| compound | theory | remark | result |
|---|---|---|---|
| Ni monomer on Nb(100) | transition-state theory on RPBE with r2SCAN+rVV10's prefactor | the same calculation in r2SCAN+rVV10 missed its lab check on barriers | adatom hop rate per path along the easy diffusion direction at 25 °C 6e-06 s⁻¹; adatom hop rate per path along the easy diffusion direction at 100 °C 0.021 s⁻¹; adatom hop rate per path along the easy diffusion direction at 250 °C 220 s⁻¹; adatom hop rate per path along the easy diffusion direction at 400 °C 37000 s⁻¹ |
| Na monomer on Rh(100) | transition-state theory on r2SCAN+rVV10 | this method missed its lab check on barriers; the program warned about an electronic state; only a scale, as the barrier is under 3 kT | adatom hop rate per path along the easy diffusion direction at 250 °C 1.7e+11 s⁻¹; adatom hop rate per path along the easy diffusion direction at 400 °C 2.9e+11 s⁻¹ |
| Na monomer on W(100) | transition-state theory on RPBE with r2SCAN+rVV10's prefactor | the same calculation in r2SCAN+rVV10 missed its lab check on barriers; only a scale, as the barrier is under 3 kT | adatom hop rate per path along the easy diffusion direction at 400 °C 1.8e+11 s⁻¹ |
| a single Mo adatom on Al(111) with Ag in a quarter of its top layer | transition-state theory on RPBE with r2SCAN+rVV10's prefactor | not checked against measurements; the search for paths was incomplete; a lower route may have been missed; a lower site may have been missed; the adatom is metastable, as it's lower once it enters or rearranges the surface; functionals disagree on its spin; the added element's arrangement is assumed | adatom hop rate per path along the easy diffusion direction at 25 °C 290000 s⁻¹; adatom hop rate per path along the easy diffusion direction at 100 °C 7.9e+06 s⁻¹; adatom hop rate per path along the easy diffusion direction at 250 °C 3.4e+08 s⁻¹; adatom hop rate per path along the easy diffusion direction at 400 °C 2.7e+09 s⁻¹ |
| individual Au adatom on Ti(0001) at +3% (tensile) in-plane biaxial strain | transition-state theory on PBEsol | not checked against measurements | adatom hop rate per path along the easy diffusion direction at 25 °C 1.5e+10 s⁻¹; adatom hop rate per path along the easy diffusion direction at 100 °C 3.9e+10 s⁻¹ |
| single chromium adatom on a bare RuAl(110) surface | transition-state theory on rev-vdW-DF2 | the same calculation in r2SCAN+rVV10 missed its lab check on barriers | adatom hop rate per path along the easy diffusion direction at 25 °C 0.47 s⁻¹; adatom hop rate per path along the easy diffusion direction at 100 °C 200 s⁻¹; adatom hop rate per path along the easy diffusion direction at 250 °C 200000 s⁻¹; adatom hop rate per path along the easy diffusion direction at 400 °C 9.2e+06 s⁻¹ |
| Si on 1L 1T-PtS2 (one adsorbed atom) | transition-state theory on PBEsol with r2SCAN+rVV10's prefactor | the same calculation in r2SCAN+rVV10 missed its lab check on barriers | adatom hop rate per path along the easy diffusion direction at 25 °C 7.9e+07 s⁻¹; adatom hop rate per path along the easy diffusion direction at 100 °C 7e+08 s⁻¹; adatom hop rate per path along the easy diffusion direction at 250 °C 8.6e+09 s⁻¹; adatom hop rate per path along the easy diffusion direction at 400 °C 3.5e+10 s⁻¹ |
| Ge monomer on Ag(100) | transition-state theory on r2SCAN+rVV10 | this method missed its lab check on barriers | adatom hop rate per path along the easy diffusion direction at 25 °C 0.31 s⁻¹; adatom hop rate per path along the easy diffusion direction at 100 °C 130 s⁻¹; adatom hop rate per path along the easy diffusion direction at 250 °C 120000 s⁻¹; adatom hop rate per path along the easy diffusion direction at 400 °C 5.5e+06 s⁻¹ |
| Rh monomer on Pt(100) | transition-state theory on RPBE with r2SCAN+rVV10's prefactor | the same calculation in r2SCAN+rVV10 missed its lab check on barriers; functionals disagree on its spin | adatom hop rate per path along the easy diffusion direction at 25 °C 1.4e-05 s⁻¹; adatom hop rate per path along the easy diffusion direction at 100 °C 0.043 s⁻¹; adatom hop rate per path along the easy diffusion direction at 250 °C 410 s⁻¹; adatom hop rate per path along the easy diffusion direction at 400 °C 65000 s⁻¹ |
| single N adatom on bare CoSi2(111), ending in a Si-Co-Si trilayer | transition-state theory on rev-vdW-DF2 | the same calculation in r2SCAN+rVV10 missed its lab check on barriers; the prefactor is assumed, and may be tenfold off | adatom hop rate per path along the easy diffusion direction at 25 °C 900 s⁻¹; adatom hop rate per path along the easy diffusion direction at 100 °C 110000 s⁻¹; adatom hop rate per path along the easy diffusion direction at 250 °C 2.7e+07 s⁻¹; adatom hop rate per path along the easy diffusion direction at 400 °C 6.2e+08 s⁻¹ |
| single nitrogen adatom on a bare RuO2(110) surface | transition-state theory on rev-vdW-DF2 | the same calculation in r2SCAN+rVV10 missed its lab check on barriers; the search for paths was incomplete; the adatom is metastable, as it's lower once it enters or rearranges the surface; a saddle lies slightly off the traced path; the prefactor is assumed, and may be tenfold off | adatom hop rate per path along the easy diffusion direction at 25 °C 4.5e-09 s⁻¹; adatom hop rate per path along the easy diffusion direction at 100 °C 7.4e-05 s⁻¹; adatom hop rate per path along the easy diffusion direction at 250 °C 4.8 s⁻¹; adatom hop rate per path along the easy diffusion direction at 400 °C 2200 s⁻¹ |
| individual Mn adatom on Ir(111) at +1.5% (tensile) in-plane biaxial strain | transition-state theory on RPBE with r2SCAN+rVV10's prefactor | not checked against measurements | adatom hop rate per path along the easy diffusion direction at 25 °C 1.2e+09 s⁻¹; adatom hop rate per path along the easy diffusion direction at 100 °C 5.5e+09 s⁻¹; adatom hop rate per path along the easy diffusion direction at 250 °C 3.2e+10 s⁻¹; adatom hop rate per path along the easy diffusion direction at 400 °C 8.5e+10 s⁻¹ |
| single Ag adatom on monolayer h-BN under 1.5% of biaxial tension | transition-state theory on rev-vdW-DF2 | the same calculation in r2SCAN+rVV10 missed its lab check on barriers; the search for paths was incomplete; a saddle lies slightly off the traced path; the prefactor is assumed, and may be tenfold off; only a scale, as the barrier is under 3 kT | adatom hop rate per path along the easy diffusion direction at 25 °C 5.5e+12 s⁻¹; adatom hop rate per path along the easy diffusion direction at 100 °C 7.1e+12 s⁻¹; adatom hop rate per path along the easy diffusion direction at 250 °C 1e+13 s⁻¹; adatom hop rate per path along the easy diffusion direction at 400 °C 1.3e+13 s⁻¹ |
| single zirconium atom on the TiN(111) surface capped by a full NH monolayer at the lattice sites of the next nitrogen layer | transition-state theory on r2SCAN+rVV10 | this method missed its lab check on barriers; the adatom is metastable, as it's lower once it enters or rearranges the surface; it has partly or wholly broken a bond of the surface; an idealized termination | adatom hop rate per path along the easy diffusion direction at 25 °C 1.4e-10 s⁻¹; adatom hop rate per path along the easy diffusion direction at 100 °C 5e-06 s⁻¹; adatom hop rate per path along the easy diffusion direction at 250 °C 0.78 s⁻¹; adatom hop rate per path along the easy diffusion direction at 400 °C 600 s⁻¹ |
| Zr monomer on Au(111) | transition-state theory on PBEsol with r2SCAN+rVV10's prefactor | the same calculation in r2SCAN+rVV10 missed its lab check on barriers; the adatom is metastable, as it's lower once it enters or rearranges the surface; only a scale, as the barrier is under 3 kT | adatom hop rate per path along the easy diffusion direction at 100 °C 2.8e+11 s⁻¹; adatom hop rate per path along the easy diffusion direction at 250 °C 6.1e+11 s⁻¹; adatom hop rate per path along the easy diffusion direction at 400 °C 9.3e+11 s⁻¹ |
| isolated Al adatom on clean m-HfO2(-111) | transition-state theory on rev-vdW-DF2 with r2SCAN+rVV10's prefactor | the same calculation in r2SCAN+rVV10 missed its lab check on barriers | adatom hop rate per path along the easy diffusion direction at 25 °C 0.50 s⁻¹; adatom hop rate per path along the easy diffusion direction at 100 °C 240 s⁻¹; adatom hop rate per path along the easy diffusion direction at 250 °C 270000 s⁻¹; adatom hop rate per path along the easy diffusion direction at 400 °C 1.4e+07 s⁻¹ |
| a single W adatom on two layers of pseudomorphic Ta on Mo(110) | transition-state theory on PBEsol with r2SCAN+rVV10's prefactor | not checked against measurements; the added element's arrangement is assumed | adatom hop rate per path along the easy diffusion direction at 25 °C 46 s⁻¹; adatom hop rate per path along the easy diffusion direction at 100 °C 6200 s⁻¹; adatom hop rate per path along the easy diffusion direction at 250 °C 1.7e+06 s⁻¹; adatom hop rate per path along the easy diffusion direction at 400 °C 3.8e+07 s⁻¹ |
| single gallium adatom on a bare InAs(110) surface | transition-state theory on r2SCAN+rVV10 | this method missed its lab check on barriers | adatom hop rate per path along the easy diffusion direction at 25 °C 4.5e+08 s⁻¹; adatom hop rate per path along the easy diffusion direction at 100 °C 2.3e+09 s⁻¹; adatom hop rate per path along the easy diffusion direction at 250 °C 1.6e+10 s⁻¹; adatom hop rate per path along the easy diffusion direction at 400 °C 4.4e+10 s⁻¹ |
| a single V adatom on Hf(0001) | transition-state theory on RPBE with PBEsol's prefactor | the same calculation in r2SCAN+rVV10 missed its lab check on barriers; the slab's magnetism may be an artefact; only a scale, as the barrier is under 3 kT | adatom hop rate per path along the easy diffusion direction at 25 °C 4.8e+11 s⁻¹; adatom hop rate per path along the easy diffusion direction at 100 °C 6.2e+11 s⁻¹; adatom hop rate per path along the easy diffusion direction at 250 °C 8.4e+11 s⁻¹; adatom hop rate per path along the easy diffusion direction at 400 °C 1e+12 s⁻¹ |
| a single Sb adatom on monolayer MoTe2 | transition-state theory on PBEsol | the same calculation in r2SCAN+rVV10 missed its lab check on barriers; the search for paths was incomplete; the prefactor is assumed, and may be tenfold off | adatom hop rate per path along the easy diffusion direction at 25 °C 5.9e+09 s⁻¹; adatom hop rate per path along the easy diffusion direction at 100 °C 3e+10 s⁻¹; adatom hop rate per path along the easy diffusion direction at 250 °C 2.1e+11 s⁻¹; adatom hop rate per path along the easy diffusion direction at 400 °C 6.4e+11 s⁻¹ |
| a single Cu adatom on one layer of pseudomorphic Ir on Cu(111) | transition-state theory on PBEsol | not checked against measurements; probably depends on the cell's size; the added element's arrangement is assumed; the prefactor is assumed, and may be tenfold off | adatom hop rate per path along the easy diffusion direction at 25 °C 1e+10 s⁻¹; adatom hop rate per path along the easy diffusion direction at 100 °C 4.7e+10 s⁻¹ |
| one In adatom on a bare (001)-oriented surface of the tetragonal W2N polymorph with the β-Mo2N crystal structure | transition-state theory on rev-vdW-DF2 | the same calculation in r2SCAN+rVV10 missed its lab check on barriers; the surface is metastable, as it has a lower form | adatom hop rate per path along the easy diffusion direction at 25 °C 34 s⁻¹; adatom hop rate per path along the easy diffusion direction at 100 °C 5500 s⁻¹; adatom hop rate per path along the easy diffusion direction at 250 °C 1.9e+06 s⁻¹; adatom hop rate per path along the easy diffusion direction at 400 °C 4.7e+07 s⁻¹ |
| Mg on 1L 1T-HfS2 (one adsorbed atom) | transition-state theory on rev-vdW-DF2 with r2SCAN+rVV10's prefactor | the same calculation in r2SCAN+rVV10 missed its lab check on barriers | adatom hop rate per path along the easy diffusion direction at 25 °C 1.8e+06 s⁻¹; adatom hop rate per path along the easy diffusion direction at 100 °C 4.4e+07 s⁻¹; adatom hop rate per path along the easy diffusion direction at 250 °C 1.7e+09 s⁻¹; adatom hop rate per path along the easy diffusion direction at 400 °C 1.3e+10 s⁻¹ |
| single tin adatom on a bare MgO(100) surface | transition-state theory on HSE06//r2SCAN+rVV10 with r2SCAN+rVV10's prefactor | the same calculation in r2SCAN+rVV10 missed its lab check on barriers; assumes that the spin changes freely along the path | adatom hop rate per path along the easy diffusion direction at 25 °C 0.59 s⁻¹; adatom hop rate per path along the easy diffusion direction at 100 °C 170 s⁻¹; adatom hop rate per path along the easy diffusion direction at 250 °C 110000 s⁻¹; adatom hop rate per path along the easy diffusion direction at 400 °C 4e+06 s⁻¹ |
| a single Au adatom on Ru(0001) under 3% of biaxial tension | transition-state theory on RPBE with r2SCAN+rVV10's prefactor | not checked against measurements; only a scale, as the barrier is under 3 kT | adatom hop rate per path along the easy diffusion direction at 250 °C 1.3e+11 s⁻¹; adatom hop rate per path along the easy diffusion direction at 400 °C 2.1e+11 s⁻¹ |
| Ge monomer on Ni(111) | transition-state theory on RPBE | the same calculation in r2SCAN+rVV10 missed its lab check on barriers; only a scale, as the barrier is under 3 kT | adatom hop rate per path along the easy diffusion direction at 100 °C 1.2e+11 s⁻¹; adatom hop rate per path along the easy diffusion direction at 250 °C 2.7e+11 s⁻¹; adatom hop rate per path along the easy diffusion direction at 400 °C 4.1e+11 s⁻¹ |